First-principles data

DFT-PBEsol predicts that monoclinic Nb8Mn12Be3Zn (No. 10) has a volume per atom of 12.5 Å³ per atom.

DFT-r2SCAN gives orthorhombic CaAgCuCl4 (No. 62) a mass per unit volume of 3.48 g/cm^3, a decomposition energy ΔEd (compound minus competing phases) of 26 meV atom⁻¹ and a cohesive energy per atom of 3.51 eV/atom.

r2SCAN+U gives K3Li2Ti2F11 (C2/m) a net spin moment of 0.00 μB/atom.

DFT-HSE06 predicts that orthorhombic SrTcO3 (No. 36) has a computed minimum direct energy gap of 2.95 eV, a mass per unit volume of 6.18 g/cm^3 and a decomposition energy ΔEd (compound minus competing phases) of 23 meV atom⁻¹.

DFT-PBEsol predicts that monoclinic Zr4CrCo3As4 (No. 6) has a formation enthalpy of -0.89 eV/atom.

DFT-HSE06 predicts that rhombohedral K6Be4O(CO3)6 (No. 148) has a computed Eg of 6.67 eV.

r2SCAN+U predicts that CuAuCrO5 (Pbcm) has a volume per atom of 14.4 Å³ per atom.

r2SCAN+U gives orthorhombic Cu2NiF8 (No. 60) a maximum magnetic moment on an individual atom of 1.65 Bohr magnetons, a saturation magnetisation μ_0M_s of 0.00 T and a lowest energy among non-FM spin configurations, referenced to FM of -138 meV per magnetic atom.

DFT-PBEsol gives rhombohedral Ta6Co6Si (No. 166) a bulk elastic modulus of 256 GPa.

r2SCAN+U+rVV10 predicts that monoclinic NiCoSnO5 (No. 9) has a formation enthalpy of -1.28 eV/atom.

r2SCAN+rVV10 predicts that rhombohedral MgSb2SiTe6 (No. 148) has a net spin moment of 0.00 μB/atom.

DFT-r2SCAN predicts that Mg2Ta2O5 (C2/m) has a formation enthalpy of -2.76 eV/atom.

r2SCAN+rVV10 predicts that Pd3Bi (Pm-3m) has a mass per unit volume of 12.91 g/cm^3, a cohesive energy per atom of 4.20 eV/atom and a density of states at the Fermi level of 0.958 per eV per atom.

r2SCAN+rVV10 gives triclinic Mg3WP4 (No. 2) a formation enthalpy of -0.50 eV/atom.

PBEsol+U+V predicts that tetragonal TiTaO4 (No. 88) (element: Ti) has a mean linear-response U of 5.77 eV, a mean linear-response V (metal–ligand) of 1.22 eV and a d-state share of the valence band edge calculated with PBEsol+U+V of 74 %.

DFT-r2SCAN gives monoclinic BaLa5Ir3 (No. 12) a mass per unit volume of 7.27 g/cm^3 and a cohesive energy per atom of 5.41 eV/atom.

DFT-r2SCAN predicts that orthorhombic MgFeGa (No. 63) has a volume per atom of 15.3 Å³ per atom.

r2SCAN+U+rVV10 gives orthorhombic FeO(OH)·H2O (No. 36) a bulk elastic modulus of 92 GPa.

r2SCAN+rVV10 gives Ni4Pd (Cm) a volume per atom of 11.4 Å³ per atom.

r2SCAN+rVV10 gives Sb2SiS5 (P-1) a mass per unit volume of 3.49 g/cm^3, a decomposition energy ΔEd (compound minus competing phases) of 32 meV atom⁻¹ and a cohesive energy per atom of 3.67 eV/atom.

DFT-r2SCAN predicts that trigonal PdAgGa2 (No. 164) has a mass per unit volume of 8.72 g/cm^3, a decomposition energy ΔEd (compound minus competing phases) of 136 meV atom⁻¹, a cohesive energy per atom of 3.37 eV/atom and a density of states at the Fermi level of 0.26 per eV per atom.

r2SCAN+rVV10 gives orthorhombic FeGeTe3 (No. 31) a computed minimum direct energy gap of 0.71 eV.

DFT-r2SCAN gives orthorhombic Li3Nb3Mo4B20 (No. 71) a bulk elastic modulus of 263 GPa.

DFT-r2SCAN gives orthorhombic MnGaO3 (No. 62) (remark: the magnetic order is undecided) a net spin moment of 0.80 μB/atom.

r2SCAN+U predicts that YFeSc2O6 (Ibca) has a formation enthalpy of -3.33 eV/atom.

DFT-r2SCAN predicts that the rhombohedral LiFe6Ge4(01-12) surface (No. 166) has an E_surf of 1.34 J/m2.

DFT-HSE06 gives Cs2BiCu3F11 (Cm) a computed minimum direct energy gap of 4.42 eV, a mass per unit volume of 4.77 g/cm^3 and a decomposition energy ΔEd (compound minus competing phases) of 24 meV atom⁻¹.

r2SCAN+rVV10 predicts that rhombohedral ZnSn2Sb2 (No. 166) has a mass per unit volume of 5.67 g/cm^3, a decomposition energy ΔEd (compound minus competing phases) of 54 meV atom⁻¹, a cohesive energy per atom of 2.85 eV/atom and a density of states at the Fermi level of 0.16 per eV per atom.

DFT-r2SCAN gives monoclinic Ag2Zn2O3(O2) (No. 5) a volume per atom of 13.5 Å³ per atom.

DFT-r2SCAN gives monoclinic GdS2 (No. 14) a formation enthalpy of -1.98 eV/atom.

r2SCANh predicts that cubic Mg3As2 (No. 206) has a computed Eg of 2.28 eV. In the lab, it shows a band gap of 2.6 eV (cubic).

DFT-r2SCAN gives orthorhombic Ba2HfIrO6 (No. 65) a maximum magnetic moment on an individual atom of 0.42 Bohr magnetons, a saturation magnetisation μ_0M_s of 0.00 T and a lowest energy among non-FM spin configurations, referenced to FM of -8 meV per magnetic atom.